First-principles data

Gd- and Nb-codoped o-HfO2 (Pca2₁), Gd at 6.25% and Nb at 6.25% of the cation sublattice (fully relaxed at zero stress, one Hf28Gd2Nb2O64 special quasirandom structure, uniform switching path that exchanges the polar and spacer layers) was studied in PBEsol (remark: not checked against measurements; another path to the same state is lower), where its switching barrier equals 77.6 meV per formula unit.
The reaction aniline → NHPh* + H* (by N-H scission, opening one of the surface's Si-N bonds) on β-Si3N4(0001) surface with OH and NH densities of 6.0 and 6.0 nm⁻², respectively (surface cell area 1.50 nm²) was studied in r²SCAN+rVV10 (remark: the slab has a lower form), where its Bader charge of the reacting Si atom at the transition state equals 3.21 e and its Bader charge of the reacting H atom at the transition state equals 0.51 e.
thermal ALD of rhodium films on Rh(211) from Rh(CH2CHCH2)3, with NH3 as the second reactant (doses: 10 Pa for 2 s then 100 Pa for 10 s, with 5 s purges) was studied in a mean-field microkinetic model on RPBE//rev-vdW-DF2 (worse than guessing on published processes) (remark: this model missed its lab check; every site acts as a step edge in the model; the precursor already loosens a ligand as it lands; the model has no sink for the precursor's carbon, so any that stays limits growth; self-limited growth, with solid C favoured), where its net Rh growth per cycle (300 °C) equals 0.58 atoms/nm².
Te on C's site in 4H-SiC (P63mc) (on the 2a site with 4 Si neighbours at a mean 1.89 Å) was studied in DD-RSH-CAM (remark: this charge state isn't settled), where its distance from the Te atom to its nearest neighbour, Si (charge +2) equals 2.34 Å, its displacement of the Te atom from the lattice site (charge +2) equals 0.07 Å, its distance from the Te atom to its nearest neighbour, Si (charge 0) equals 2.36 Å and its displacement of the Te atom from the lattice site (charge 0) equals 0.05 Å.
a free-standing (110) film of 6 cation layers cut from tetragonal (P42/nmc) HfO2 (indexed on a 3.6 × 3.6 × 5.2 Å cell, with 2 × (O replaced by NH) on each face per 26 Å² cell) was studied in r²SCAN+rVV10 (remark: not checked against measurements; it may have no barrier to the lower form; only metastable), where its mean cation Bader charge in cation layer 1 (counted from the surface, mean of both faces) equals 2.52 e, its mean cation Bader charge in cation layer 2 (counted from the surface, mean of both faces) equals 2.67 e and its mean cation Bader charge in cation layer 3 (counted from the surface, mean of both faces) equals 2.67 e.
Er_Zr in orthorhombic ordered Hf0.5Zr0.5O2 (Cmmm) (at the chemical-potential limit giving the lowest formation energy, Δμ(Er) = -8.1 eV, Δμ(Zr) = -9.04 eV (elemental references)) was studied in r²SCAN with HSE06 band edges + a polaron self-interaction correction (remark: the host itself is unstable; the chemical potentials are unsure; the guest's 4f shell is frozen; not checked against measurements), where its formation energy with Fermi level at valence band top (charge 0) equals 1.97 eV.
lone Na atom on a substrate-free pristine 1H-WS2 single layer (adatom at its adsorption site, supercell with 81 sheet atoms) was studied in HSE06+rVV10 on r²SCAN+rVV10 geometries (remark: the spin state depends on the k-mesh), where its highest filled level relative to the vacuum (on the atom's side) equals -3.27 eV and its lowest empty level relative to the vacuum (on the atom's side) equals -3.03 eV.
SiH3F* → SiH3* + F* on the Si-terminated Mo3Si(110) surface was studied in r²SCAN+rVV10//rev-vdW-DF2 (remark: not checked against measurements), where its reaction energy (each species adsorbed separately) equals 0.32 eV.